First-principles data

T-phase (P42/nmc) HfO2 (101) film with 6 layers of metal ions and vacuum on both sides, hkl with respect to a = 3.6 Å, b = 3.6 Å, c = 5.2 Å, both faces with 2 adsorbed H2O, 2 Y on Hf sites and 1 O vacancy per 45 Å² supercell, dopants at the film centre
functional: r²SCAN+rVV10
remark: not checked against measurements; the doped film is only metastable
doping reaction energy (reactant: bixbyite Y2O3, by-product: monoclinic HfO2): -0.381 eV per Y

clean GaAs(001)-(2×4)β2, reaction Sb(CH3)3(g) → Sb(CH3)2* + CH3* (dissociative adsorption) at the two atoms of one dimer (bare As and bare As), for a top dimer in a 2.55 nm² periodic cell
functional: HSE06-D3(BJ)//r²SCAN+rVV10
remark: r2SCAN+rVV10 missed its lab check on barriers; a higher saddle may lie on the way; the adsorbed state is at another site
activation energy with respect to the adsorbed reactant: 3.34 eV

1T-HfS2 (space group P-3m1), Au on Hf's site
functional: DD-RSH-CAM
remark: this charge state isn't settled
distance between Au and its nearest neighbor S in the +1 charge state: 2.44 Å
distance of the Au atom from the lattice site, charge +1: 0.02 Å
distance between Au and its nearest neighbor S in the 0 charge state: 2.42 Å
distance of the Au atom from the lattice site, charge 0: 0.00 Å
distance between Au and its nearest neighbor S in the -1 charge state: 2.40 Å
distance of the Au atom from the lattice site, charge -1: 0.00 Å

4H-SiC (space group P6_3mc), (S(C)–H(i)) defect complex, 4H polytype, charge +1, on the C site with 4 Si at 1.89 Å, atom: Si with 1 H at 1.50 Å, 3 C at 1.86 Å and 1 S at 2.34 Å, 1.5 Å from the defect
functional: r²SCAN ΔSCF
remark: such values missed their lab check; the frozen core may make Si's shifts 10 to 20% too large
Si 2p binding energy shift with respect to the corresponding site in the pristine bulk: 0.12 eV
ΔEB(Si 2p) relative to the perfect-crystal Si site average: 0.14 eV
initial-state component of the silicon 2p XPS chemical shift, referenced to the same crystallographic site in the defect-free host: 0.19 eV
final-state contribution to the Si 2p core-level shift relative to the same site in the perfect crystal: -0.07 eV

MoSi2 (space group I4/mmm), rhenium diffusing by the vacancy mechanism, on the Mo sublattice, in a pair with one Mo vacancy
functional: r²SCAN
remark: this method missed its lab check; may not be converged with the cell's size; a structure wasn't relaxed in its final electronic state; an upper bound
diffusion activation energy at constant vacancy concentration: 6.37 eV

NF3 on hydroxylated wurtzite-phase ZnO(0001) carrying 5.6 μ-OH groups per nm², not dissociated, surface concentration 0.92E14 cm-2
functional: HSE06-D3//r²SCAN+rVV10
remark: not checked against measurements; the slab has an unscreened polarization field; at best metastable, as a reacted form is lower in r2SCAN+rVV10
adsorption energy, negative when adsorption is favourable: -0.18 eV

alpha-Al2O3, Ru(Al) center, charge +1, spin 1, about C1 symmetry, nucleus: O with 3 Al at 1.88 to 2.05 Å and 1 Ru at 1.99 Å, 1.99 Å from the atom with the most spin
functional: HSE
a_iso(¹⁷O): -1.65 MHz
electron–nuclear dipolar coupling constant T for ¹⁷O (A∥ = A_iso + 2T): -3.75 MHz
nuclear quadrupole coupling constant of ¹⁷O: 3.54 MHz
η_EFG: 0.82
∫(ρ↑ − ρ↓) dV over the atom's Voronoi cell: 0.032 electrons
atomic p spin population ρp (PAW sphere): 0.017 electrons

an O vacancy near the interface of SiO2 on Si0.75Ge0.25(110) strained to Si, 0.7 Å into the amorphous SiO2 from interface 1, at a site bonded to 2 Si, Fermi level at the VBM of Si0.75Ge0.25, against O2 molecules
functional: HSE
remark: one site in one model; not checked against measurements
formation energy (q = 0): 4.96 eV

loss of one H atom from adsorbed CH3CH(CH2)NC(CH3)NC(CH3)CH3 to the surface, forming CH3C(CH3)NC(CH3)NCH(CH2)CH2* and H*, on Al-terminated NiAl(100)
functional: RPBE//rev-vdW-DF2
remark: not checked against measurements
reaction energy with each species adsorbed separately: -0.39 eV

amorphous In-Ga-Zn oxide (In:Ga:Zn = 3:1:1), Zn atom (bonded to 4 O; to 5 O without the defect; 2.47 Å from the defect) at an O vacancy holding one H (charge -1; as H on metal; the missing O was bonded to 2 In and 2 Zn; nearest metals Zn at 1.7 Å, Zn at 1.9 Å, In at 2.4 Å, Zn at 2.5 Å and Ga at 3.2 Å)
functional: HSE06 on r²SCAN geometries
remark: such values missed their lab check; a learned potential made the glass; it may ionize in a larger cell; metals trap two of the electrons, and in HSE06 such forms are almost never as stable as charge +1; includes a lasting rearrangement of the glass
⁶⁷Zn quadrupole coupling constant (C_Q): 9.1 MHz

tin at the coincidence interface of rhodium (111) with silicon-terminated 3C-SiC(111), solute coverage 1 atom per 0.75 nm², 4:3 coincidence cell, 30° rotation, SiC strained 0.7% and 0.7%
functional: RPBE
remark: the same calculation in r2SCAN missed its lab check; an idealized interface, with no sites tried inside the SiC; the conductor would break within itself first; includes a transfer of charge that parted faces wouldn't have
Rice-Wang change in cleavage work per impurity atom (negative when embrittling), impurity left on the SiC side of the cleaved interface: -0.83 eV

clean Rh(111), O atom (bonded to C; O-C 1.18 Å; one of 4 alike) of intact adsorbed dicobalt hexacarbonyl tert-butylacetylene, surface coverage 1.01 nm⁻²
functional: r²SCAN ΔSCF on r²SCAN+rVV10 geometries
remark: its lab check passed, but had no case like this; partly dissociated, with a bond stretched by over 18%; at best metastable, as a reacted form is lower
O 1s BE (vs. EF, one-point calibration to experiment): 530.92 eV

model 3 of an O vacancy near the interface of SiO2 on polar 4H-SiC faces, 2.7 Å deep in amorphous SiO2 measured from interface 1, SiO2 on the (0001) Si face of 4H-SiC, site bonded to 2 Si atoms
functional: TASK
remark: one site in one model; a metastable level in HSE06; the same calculation in HSE06 missed its lab check
thermodynamic transition level ε(+2/+1) relative to the 4H-SiC valence band maximum: 0.74 eV

zinc-blende ZnS(110) with mixed molecular and dissociated H2S, one per top Zn, one third as SH and H, Cl atom (in Cl4Hf; bonded to Hf; Cl-Hf 2.37 Å) of reacted HfCl4 (turned into Cl4H2HfS (with H2S from the slab, on S and Zn)), surface coverage 0.82 nm⁻²
functional: HSE06 ΔSCF on r²SCAN+rVV10 geometries
remark: its lab check passed, but had no case like this; the surface is metastable, as it has a lower form; other products may be lower
Cl 2p3/2 core-level binding energy (CLBE, from the surface's pre-adsorption vacuum level, aligned to one measured peak): 203.87 eV

amorphous InGaZnO_x (In/Ga/Zn molar ratio 1/3/6), 11 O atoms (those within 4 Å of the defect) at an O vacancy (charge 0; the missing O was bonded to 1 Ga and 2 Zn; nearest metals Zn at 1.3 Å, Ga at 1.6 Å, Ga at 2.8 Å, Zn at 2.9 Å and Zn at 3.4 Å)
functional: r²SCAN
remark: not checked against measurements; a learned potential made the glass
mean initial-state ΔEB(O 1s) relative to the same atoms with no defect: 0.05 eV

Nb(CH3)3Cl2* + Si* → Nb(CH3)3Cl* + SiCl* step on Si-terminated NbSi2(10-12) bearing a Si precoverage of 13.7 atoms per nm², 1.53 nm² of surface per periodic cell
functional: r²SCAN+rVV10//rev-vdW-DF2
remark: the same calculation in rev-vdW-DF2 missed its lab check on clean surfaces' barriers; an adsorbed state may be short-lived; a ligand has nearly left the adsorbed molecule; the surface itself rearranges; the layer has a lower arrangement that the search missed
activation energy relative to the separately adsorbed reactants: 0.92 eV

amorphous In-Ga oxide (In:Ga = 1:1), O atom (bonded to 1 In and 2 Ga; 1.90 Å from the defect) at interstitial H (charge +1; as a hydroxyl; nearest metals Ga at 2.4 Å, Ga at 2.5 Å, Ga at 2.5 Å, Ga at 2.6 Å and In at 3.2 Å)
functional: LAK on r²SCAN geometries
remark: such values missed their lab check; a learned potential made the glass
C_Q (e²qQ/h) of ¹⁷O: 4.11 MHz

GaN, (F(N)–P(N)) defect complex, charge +1, spin 1/2, about C1 symmetry, nucleus: Ga with 3 N at 1.91 to 1.94 Å, 2.96 Å from the atom with the most spin
functional: HSE
remark: this charge is never the stable one
CQ(⁶⁹Ga): 62.5 MHz
η_EFG: 0.13
∫(ρ↑ − ρ↓) dV over the atom's Voronoi cell: 0.155 electrons
site-projected net spin of s character (PAW sphere): 0.020 electrons
atomic p spin population ρp (PAW sphere): 0.058 electrons
d-orbital spin population in the atom's PAW sphere: 0.011 electrons

amorphous oxide of In and Ga in the atomic ratio 3:1, In atom (bonded to 7 O; 3.89 Å from the defect) at interstitial H (charge -1; as H on metal; nearest metals Ga at 1.6 Å, Ga at 2.9 Å, In at 2.9 Å, In at 3.0 Å and Ga at 3.2 Å)
functional: LAK on r²SCAN geometries
remark: such values missed their lab check, which had only other elements; a learned potential made the glass; usually not the lowest form at this charge
quadrupole coupling constant C_Q of ¹¹⁵In: -180 MHz

BiSbTe3 (space group P2/m), N on Te's site, an ordered alloy, on the 2n site with 1 Sb + 2 Bi neighbours at a mean 3.04 Å, with the pure elements as reservoirs
functional: HSE
remark: an unsure finite-size correction; not checked against measurements
formation energy (EF = Eg/2): 2.54 eV
most stable charge state with the Fermi level at midgap: -1 e
ΔEf(q = -1) with the Fermi energy at the VBM: 2.85 eV

IrF adsorbed on Ir(100)
functional: r²SCAN+rVV10//rev-vdW-DF2
remark: the same calculation in rev-vdW-DF2 missed its lab check
formation energy relative to Ir(s), HF(g) and H2(g): -0.25 eV

(0001)-oriented wurtzite Al0.67Sc0.33N between shorted (111)-oriented platinum electrodes, 8 cation planes thick, ordered alloy with zigzag chains of the rarer cation, fcc Pt strained to fit the film, abrupt single-domain model, with Sc in place of all the outermost cations at its top interface, polarized toward the top interface, planes counted from the interface that the polarization points away from
functional: r²SCAN+rVV10
remark: not checked against measurements
out-of-plane polar cation–anion displacement in cation layer 1: 0.46 Å
out-of-plane polar cation–anion displacement in cation layer 2: 0.54 Å
out-of-plane polar cation–anion displacement in cation layer 3: 0.54 Å
out-of-plane polar cation–anion displacement in cation layer 4: 0.53 Å
out-of-plane polar cation–anion displacement in cation layer 5: 0.53 Å
out-of-plane polar cation–anion displacement in cation layer 6: 0.53 Å

Nb (space group Im-3m), self-supporting film (orientation (111), thickness 1.82 nm), 19-layer slab
functional: RPBE on rescaled r²SCAN geometries
remark: this method missed its lab check on elements' work functions
WF: 3.66 eV

a-InGaZnO4, O atom (bonded to 2 In and 1 Ga; 3.48 Å from the defect) at an O vacancy with one H 4.1 Å away (charge -1; as H on metal; the missing O was bonded to 2 Ga and 1 Zn; the metals nearest to the vacant site are In at 2.0 Å, In at 2.1 Å, In at 2.4 Å, Ga at 2.8 Å and Ga at 3.5 Å)
functional: r²SCAN
remark: not checked against measurements; a learned potential made the glass; it may ionize in a larger cell; metals trap two of the electrons, and in HSE06 such forms are almost never as stable as charge +1; without the cell's charged background, about 0.2 eV higher per unit of positive charge; with the core hole its sign may differ
initial-state O 1s binding energy relative to the average for oxygen in the defect-free film: -0.38 eV
initial-state ΔBE(O 1s) vs. the same atom without the defect: -0.50 eV

N_i at the (011) twin boundary in MnP-type NiSi, 0.66 nm² per solute atom
functional: GGA-PBEsol
remark: not checked against measurements
ΔE_seg for the preferred segregation site, vs an interstitial site in bulk NiSi (<0 = bound): -0.42 eV

A-La2O3, (F(O)–v(O)) defect complex, lowest-energy configuration for each charge state
functional: DD-r²SCAN
remark: the spin is unsure; the supercell may bias an open shell's anisotropy; not checked against measurements
dΔE_f/dε for (001) in-plane biaxial strain (positive in tension), q = -3, εF = 0 at the VBM: -290 meV/%
lowest slope of formation energy vs. tensile strain among defect orientations, uniaxial stress along [100], charge -3, Fermi level at the valence band maximum: -70 meV/%
max ∂E_form/∂ε for [100] uniaxial stress, tension positive, maximum taken over orientations, charge state q = -3, εF = VBM: -37 meV/%

Ni2Si (space group Pnma), germanium diffusing by the vacancy mechanism, Ni-site species + V_Ni pair, cell setting with b < a < c
functional: optB86b-vdW on r²SCAN geometries
remark: not checked against measurements
impurity–vacancy binding energy (positive if attractive): 0.30 eV

Ga_As point defect near the interface of a coherent In0.5Ga0.5As epilayer on InP(001), 1.0 Å into the In0.5Ga0.5As from interface 1, at a site bonded to 1 Ga + 3 In, Fermi level at the VBM of In0.5Ga0.5As, against α-Ga and grey As
functional: r²SCAN
remark: one site in one model; not checked against measurements
formation energy (q = -1): 2.28 eV
formation energy (q = -2): 2.95 eV

YF3(010) facet, ligand transfer F* + BCl3 → Cl* + BFCl2, which hands Cl to a top Y atom (originally bonded to 8 F), simulation cell with a 1.66 nm² cross-section parallel to the surface
functional: HSE06-D3(BJ)//r²SCAN+rVV10
remark: not checked against measurements
ΔE_min of the bound states found relative to the separated reactants: -1.56 eV
energy of the separated products relative to the most strongly bound state found: 1.02 eV

product complex of the gas-phase abstraction Pt(MeCp)(CH3)3 + O → Pt(cyclo[C(CH2)CHCHCHCH])(CH3)3 + OH, 2S+1 = 3
functional: r²SCAN-D4//ωB97X-D3(BJ)
remark: not checked against measurements
relative enthalpy at 298 K (vs. separated reactants): -92.2 kJ/mol

TiAl3 (space group I4/mmm), Os(Ti) center, chemical potentials bounded by the elemental phases or spontaneous vacancy formation, competing compounds not considered
functional: PBEsol on r²SCAN geometries
remark: not checked against measurements
defect formation energy of dissolved Os, Ti-rich chemical potentials, bulk Os reference: 0.67 eV
defect formation energy of dissolved Os, Al-rich chemical potentials, bulk Os reference: -0.95 eV

HfZrO4 (space group Pc), (La(Zr)–Sr(Hf)) defect complex, polar orthorhombic phase, Hf and Zr in alternate (001) planes, charge 0, spin 1/2, about C1 symmetry, nucleus: O with 2 Zr at 2.14 to 2.20 Å, 1 Hf at 2.23 Å and 1 O at 2.26 Å, with the most spin
functional: r²SCAN on HSE06 geometries
remark: the defect's images may have set the spin's place
nuclear quadrupole coupling constant of ¹⁷O: -6.80 MHz
∫(ρ↑ − ρ↓) dV over the atom's Voronoi cell: 0.490 electrons